With r²SCAN+rVV10//rev-vdW-DF2, we obtain for the adsorbed-state conversion of Hf(NH3)F2 into Hf(NH2)(HF)F on (100)-oriented HfN with hafnium/nitrogen surface termination (remark: the same calculation in rev-vdW-DF2 missed its lab check; the path's real top is probably higher; probably too high; only an estimate, as no saddle converged) an activation barrier relative to the adsorbed reactant of 2.68 eV.
Calculations on the point defect Au_Zn in zincite (ZnO) (charge state +1, off-center Au, free-carrier scattering neglected, defect concentration 1×10²⁰ cm⁻³) with PBEsol (partly with r²SCAN force constants) + T-matrix and Boltzmann transport (remark: the same calculation in r2SCAN missed its lab check on dopants that give free carriers; the defect's scattering is probably a little low; sensitive to a small gap between the defect's levels) yield an average rate of phonon scattering by defects at 1.5 THz of 21 ns⁻¹, an average rate of phonon scattering by defects at 2 THz of 120 ns⁻¹, an average rate of phonon scattering by defects at 3 THz of 52 ns⁻¹ and an average rate of phonon scattering by defects at 4 THz of 51 ns⁻¹.
With r2SCAN meta-GGA, we obtain for the bound F–vacancy pair, with the vacancy on the Si site, in VSi2 (space group P6_222) (F coordinated by 2 V and 4 Si) (remark: rough, from a coarse k-mesh) a V_rel of 1.8 Å³.
Calculations on Ag at the coincidence interface of Rh(111) with Ta-terminated WC-type TaN(0001) (one solute atom per 1.00 nm², matched at 16:13 surface cells, rotated by 13.9°, TaN strained by 1.5% and 1.5%) with r2SCAN meta-GGA (remark: not checked against measurements; an idealized interface, with no sites tried inside the TaN; the host has moments that may be an artifact; the conductor would break within itself first) yield a fracture-surface segregation energy of a solute from a substitutional site in bulk Rh to the TaN fracture surface, negative if bound of -1.52 eV.